DFT results

Task: estimate the HSE06 result for monoclinic NaHO.
Answer: B$_{0}$ 20 GPa